Simulation summary

α-cristobalite SiO2(101) with 4.9 single silanols per nm², band of the O-H stretch of OH bonded to Si (one mode per cell) at the reacting site after the step O-H* + MoCl5 → O-MoCl4* + HCl, 1.6 nm² cell
functional: PBEsol
remark: such values missed their lab check in r2SCAN+rVV10; the product may have lower forms
harmonic frequency: 3711 cm⁻¹